## S diffusion along the Cu(111)/Al-terminated α-Al2O3(0001) coincidence interface, matched at 13:4 surface cells, rotated by 13.9°, Al2O3 strained by -4.2% and -4.2%
PBEsol results
remark: the same calculation in r2SCAN missed its lab check; an idealized interface; the cell's two interfaces act on each other across the thin layer
substitutional sulfur energy relative to the most stable sulfur state there: 0.22 eV

## amorphous phase of In-Ga-Zn-O with 1:3:6 cation stoichiometry, O atom (bonded to 2 Ga and 2 Zn; to 1 Ga and 2 Zn without the defect; 2.69 Å from the defect) at an O vacancy (charge +2; the missing O was bonded to 1 Ga and 3 Zn; nearest metals Zn at 2.0 Å, Zn at 2.0 Å, Ga at 2.2 Å, Zn at 2.8 Å and Ga at 3.0 Å)
LAK on r2SCAN geometries results
remark: such values missed their lab check; a learned potential made the glass; includes a lasting rearrangement of the glass
NQCC C_Q for ¹⁷O: 2.26 MHz

## V_O with added F near the a-La2O3/a-SiO2 interface, 6.1 Å into the amorphous La2O3 from interface 1
HSE06 results
remark: one site in one model; this method missed its lab check
isotropic hyperfine coupling constant A_iso of the 17O nucleus with the most spin density, charge state +2: -76.1 MHz

## baddeleyite (ZrO2), Cl_O-N_O pair, charge +1, spin 1/2, on the O site with 3 Zr at a mean 2.09 Å and the O site with 3 Zr at a mean 2.09 Å, about C1 symmetry, nucleus: N with 3 Zr at 2.16 to 2.23 Å, part of the defect and with the most spin
r2SCAN on HSE06 geometries results
remark: this charge is never the stable one
¹⁴N NQCC: 6.09 MHz
∫(ρ↑ − ρ↓) dV over the atom's Voronoi cell: 0.841 electrons

## *CH3OH → *CH3O + *H on CO*-precovered Ir(111), 3.9 CO* nm⁻², 1.03 nm² cell
r2SCAN+rVV10//rev-vdW-DF2 results
remark: the same calculation in rev-vdW-DF2 missed its lab check on clean surfaces' barriers
forward activation barrier from the adsorbed reactant: 0.78 eV
ETS − E(separately adsorbed products): 0.52 eV
coverage-induced shift of the transition-state energy from its clean-surface value, both relative to the gas phase: 0.10 eV

## amorphous phase of In-Ga-Zn-O with 2:1:2 cation stoichiometry, O atom (bonded to 3 In and 1 Ga; 3.45 Å from the defect) at interstitial H (charge +1; as a hydroxyl; nearest metals In at 2.5 Å, In at 2.5 Å, In at 2.7 Å, Zn at 3.0 Å and In at 3.3 Å)
LAK on r2SCAN geometries results
remark: such values missed their lab check; a learned potential made the glass
NQCC C_Q for ¹⁷O: 1.28 MHz

## step in which adsorbed Pt(CH3)F5 and adsorbed H react to give adsorbed PtF5 and adsorbed CH4 on Pt(111)
rev-vdW-DF2 results
remark: this method puts whole depositions too far uphill
ΔE_rxn (species adsorbed separately): 0.20 eV

## α-quartz SiO2, F_O-Hf_Si pair, charge 0, spin 1/2, about C1 symmetry, nucleus: F with 1 Hf at 1.99 Å and 1 Si at 2.18 Å, part of the defect, 2.18 Å from the atom with the most spin
HSE06 results
remark: this charge is never the stable one; in a test radical the isotropic part was over 25% off the all-electron value
principal fluorine-19 hyperfine coupling closest to zero: 319 MHz
intermediate-magnitude principal value of the ¹⁹F hyperfine tensor: 328 MHz
largest-magnitude principal value of the ¹⁹F hyperfine tensor: 933 MHz
core-electron contribution A1c to the ¹⁹F Fermi contact term: -135 MHz

## a Si vacancy with added 3 H near the interface of HfSiO4 on Si(001), 3.1 Å into the Si from interface 1, the upper (001) face of Si against HfSiO4
r²SCAN results
remark: one site in one model; includes a wider rearrangement of the stack; the defect moves or rebonds away from this site; not checked against measurements
binding energy (positive if bound) relative to 3 separate atoms of interstitial H 7.9 Å into the Si (Fermi level at the VBM of Si): 3.99 eV
binding energy (positive if bound) relative to 3 separate atoms of interstitial H 7.9 Å into the Si (Fermi level at mid-gap of Si): 5.06 eV
binding energy (positive if bound) relative to 3 separate atoms of interstitial H 7.9 Å into the Si (Fermi level at the CBM of Si): 5.00 eV

## β-Ga2O3 (C2/m), Fe on Ga's site next to Li on Ga's site, charge -2, spin 5/2, on the Ga site with 6 O at a mean 2.00 Å and the Ga site with 6 O at a mean 2.00 Å, about C1 symmetry, nucleus: O with 2 Ga at 1.81 to 1.93 Å, 1 Fe at 2.01 Å and 1 Li at 2.28 Å, 2.01 Å from the atom with the most spin
PBEsol on HSE06 geometries results
isotropic part of the ¹⁷O hyperfine tensor: -13.5 MHz
electron–nuclear dipolar coupling constant T for ¹⁷O (A∥ = A_iso + 2T): -2.46 MHz
¹⁷O quadrupolar coupling constant CQ: 4.15 MHz
∫(ρ↑ − ρ↓) dV over the atom's Voronoi cell: 0.132 electrons

## freestanding (101)-oriented HfO2 thin film 12 cation layers thick, cut from the ferroelectric orthorhombic Pca2_1 phase, polar axis c, with 1 × (OH⁻ added on the positive face and H⁺ added on the negative face) per 36 Å² cell
one-shot HSE06 on r2SCAN+rVV10 orbitals and geometries results
remark: not checked against measurements; the bare film is only metastable
reaction energy relative to the bare film per pair of charges added to the surfaces, with uptake of H2O (negative if favorable): -3.622 eV

## Ti on the Mo site at the coincidence interface between tetragonal MoSi2(110) and Ta-terminated TaN(0001) in the WC structure, one solute atom per 0.71 nm², matched at 4:9 surface cells, rotated by 0.1°, TaN strained by 2.8% and 2.5%
r²SCAN results
remark: not checked against measurements; an idealized interface, with no sites tried inside the TaN
solute segregation energy to the energetically preferred site from a substitutional site in bulk MoSi2 (negative if bound): -0.48 eV

## zincblende SiGe, P_Ge-O_i pair, an ordered alloy, charge 0, spin 1/2, about Cs symmetry
HSE06 results
remark: this charge is never the stable one; probably depends on the cell's size; sensitive to the k-mesh
integrated spin density summed over all Ge sites: 0.28 electrons
integrated spin density summed over all O sites: 0.03 electrons
integrated spin density summed over all P sites: 0.12 electrons
integrated spin density summed over all Si sites: 0.57 electrons

## first-order saddle point on the gas-phase ligand-exchange pathway from Ta(CH3)3Cl2 + SiCl(CH3)3 to Ta(CH3)2Cl3 + Si(CH3)4, singlet path
ωB97X-D3(BJ) results
interatomic distance R(Ta-C) of the cleaving bond: 2.24 angstrom
bond order (Mayer) of the Ta–C bond undergoing cleavage: 0.78
interatomic distance R(Si-Cl) of the cleaving bond: 2.43 angstrom
bond order (Mayer) of the Si–Cl bond undergoing cleavage: 0.56
r(Ta–Cl) for the bond being formed: 2.58 angstrom
MBO of the forming Ta–Cl bond: 0.53

## S_Si in Ti5Si3(0001) (Si/Ti-terminated, site depth 2.6 Å)
rev-vdW-DF2 results
remark: this method missed its lab check on pure metals
S-for-Si substitutional energy with μ(S) = E(H2S, gas) − E(H2, gas) and μ(Si) = E(solid Si) per atom: -0.92 eV

## WS2 monolayer on a polar CuGaP2Se6 monolayer, 2×2 on 1×1 cells, the polar layer strained to fit, the polar layer's dipole towards WS2, which lies on its side with the Cu
rev-vdW-DF2 results
remark: not checked against measurements; sensitive to the choice of valence shells
interlayer binding energy: 18.92 meV/Å²
interlayer gap Δz between the interfacial atomic planes: 3.310 angstrom

## Ge-substituted AlAs (F-43m, As-site dopant fraction 6.25%, dopant concentration 1.4×10²¹ cm⁻³), periodic array of neutral dopants, at the undoped r2SCAN lattice, no spin-orbit coupling
HSE06 on r2SCAN geometries results
remark: not checked against measurements
Fermi energy below the valence band edge for jellium doping of the pure host to the same hole density: 0.241 eV

## Ru (P6_3/mmc), ordered Cr-for-Ru substitution (1 per 16 Ru sites), neutral Ru15Cr cell of symmetry P-6m2, in tension along [0001], other stresses relaxed
PBEsol results
σ_true (tension, ε = 10.5%): 44.3 GPa
σ_true (tension, ε = 11%): 44.9 GPa
σ_true (tension, ε = 11.4%): 44.6 GPa
σ_true (tension, ε = 11.6%): 44.2 GPa
σ_true (tension, ε = 11.8%): 44.3 GPa
σ_true (tension, ε = 12.1%): 43.8 GPa

## cubic CoSi2 (Fm-3m), random distribution of interstitial carbon, 2.9 per 100 lattice sites, begun near sites of Co, with those atoms pushed between the sites instead
LDA on PBEsol geometries results
ΔE per interstitial, started instead from the MLIP-selected site: 0.23 eV
change in energy per interstitial if begun instead on the site that a DFT search chose: 0.14 eV

## cubic W (Im-3m), C_i-O_i defect pair, 108-site supercell, 2.51 Å apart, sharing 2 host neighbours, C beside 6 W, O beside 4 W
RPBE on rescaled r2SCAN geometries results
remark: not checked against measurements; the interaction reaches far, so further shells and periodic images may matter
binding energy (positive for attraction): 0.537 eV

## a-Ga-Zn-O (cation ratio Ga:Zn = 1:5), O atom (bonded to 1 Ga and 2 Zn; 3.68 Å from the defect) at an O vacancy with one H 2.5 Å away (charge -1; as H on metal; the missing O was bonded to 1 Ga and 3 Zn; the metals nearest to the vacant site are Ga at 1.6 Å, Zn at 1.6 Å, Zn at 1.7 Å, Zn at 2.5 Å and Ga at 3.2 Å)
HSE06 on r2SCAN geometries results
remark: such values missed their lab check; a learned potential made the glass; metals trap two of the electrons, and in HSE06 such forms are almost never as stable as charge +1
NQCC C_Q for ¹⁷O: 5.36 MHz

## 4H-SiC, complex formed by a fluorine dopant on a carbon site and a vanadium dopant on a silicon site, 4H polytype, charge +2, spin 1, on the hexagonal site of C and the quasi-cubic site of Si, about C1 symmetry, nucleus: C with 3 Si at 1.85 to 1.86 Å and 1 V at 2.00 Å, 2.0 Å from the atom with the most spin
HSE06 results
¹³C isotropic hyperfine parameter a_iso: -14.1 MHz
anisotropic ¹³C HFC A_aniso (A∥ = A_iso + 2A_aniso): 0.34 MHz
∫(ρ↑ − ρ↓) dV over the atom's Voronoi cell: -0.014 electrons
s-orbital spin population in the atom's PAW sphere: -0.005 electrons
local p-channel spin population (PAW-sphere projection): -0.024 electrons

## atomic B adsorbed on ferromagnetic Ni(111), 2.1 B atoms/nm², most stable site
RPBE on rescaled rev-vdW-DF2 geometries results
remark: the same calculation in rev-vdW-DF2 missed its lab check on pure metals
E_ads(B) vs. BH3(g) − 3/2 H2(g) (exothermic if < 0): -0.26 eV

## interstitial Ir in OSG (SiCOH) (a quarter of bridging linkages CH2), Fermi level at mid-gap
r²SCAN results
remark: not checked against measurements; the glass is a bond-switching model
stable charge state q: 0.00 e

## reaction AlH3(N(CH3)3)* → AlH2(N(CH3)3)* + H* on Al-terminated Al3Ti(110) precovered with 3.6 CH3CH(CH3)O per nm², 1.4 nm² cell
rev-vdW-DF2 results
remark: this method missed its lab check on clean surfaces' barriers; the layer rearranges into a higher form than its reference, and a lower one may exist
forward activation barrier from the adsorbed reactant: 0.05 eV
apparent activation energy relative to the gas-phase reactant: -0.74 eV
coverage-induced shift of the transition-state energy from its clean-surface value, both relative to the gas phase: 0.66 eV

## unsupported (101) nanosheet comprising 6 cationic layers of t-ZrO2 (P42/nmc), indexed on a 3.6 × 3.6 × 5.2 Å cell, with 2 H2O taken up on each face, doped with 2 Y for Zr and 1 O vacancy per 45 Å² cell, dopants in the second cation layer
LDA on r2SCAN+rVV10 geometries results
remark: not checked against measurements; includes a lasting rearrangement of the host
dissolution energy of bixbyite Y2O3 with displaced host cations forming monoclinic ZrO2: -0.501 eV per Y

## diffusion of the pair of substitutional Ta and a vacancy on Al sites along the (211) twin boundary in θ-CuAl2
r²SCAN results
remark: not checked against measurements
ΔE_seg (reference: same defect in bulk CuAl2, negative = segregation favored): -0.35 eV

## wurtzite GaN (P63mc), Tc on Ga's site, charge +2, spin 1, about C3v symmetry, nucleus: Ga with 4 N at 1.92 to 2.04 Å, 3.21 Å from the atom with the most spin, mean of 3 alike
HSE06 results
⁶⁹Ga quadrupolar coupling constant CQ: 31.7 MHz
quadrupole asymmetry parameter: 0.22
∫(ρ↑ − ρ↓) dV over the atom's Voronoi cell: 0.012 electrons
s-orbital spin population in the atom's PAW sphere: 0.004 electrons
local p-channel spin population (PAW-sphere projection): 0.009 electrons
d-orbital spin population in the atom's PAW sphere: 0.002 electrons

## otherwise H-saturated Ge(110), reaction Si3H8(g) → Si3H7* + H* (dissociative adsorption) at two bonded surface atoms (bare Ge and bare Ge), 1.36 nm² cell
HSE06-D3(BJ)//r2SCAN+rVV10 with a ωB97M-V cluster correction results
remark: not checked against measurements
adsorption energy before reaction, E(adsorbed) − E(separated): -0.66 eV
reaction energy ΔE, separated reactants → product: -1.97 eV

## [Sc(NH2OH)(H2O)6]³⁺(aq) ⇌ [Sc(NH2O)(H2O)5]²⁺(aq) + H2O(aq) + H⁺(aq), ligand, in any protonation state: hydroxylamine
r2SCAN-D4/SMD//B3LYP-D4 with 12 explicit outer waters results
remark: the same calculation in ωB97M-V/SMD missed its lab check; the method's mean absolute error on like measurements is 2.6 log units; a structure keeps a stray imaginary mode
−log₁₀ Ka (T = 25 °C): 1.2

## single Si atom on suspended single-layer h-BN containing a double vacancy, where it lands
r2SCAN+rVV10 results
ω_max of the guest (harmonic, fixed sheet): 476 1/cm
harmonic wavenumber ν̃ of the 2nd highest guest mode (rigid membrane): 468 1/cm
guest harmonic frequency ω (mode 3 in descending order, sheet held stationary): 226 1/cm

## an N vacancy with added H near the interface of Si3N4 on Si(001), 2.1 Å into the amorphous Si3N4 from interface 1
r²SCAN results
remark: one site in one model; one charge is only metastable; includes a wider rearrangement of the stack; the defect moves or rebonds away from this site; the same calculation in HSE06 missed its lab check
E(+1/0) − EV, with EV of Si: -2.53 eV
E(0/-1) − EV, with EV of Si: 1.93 eV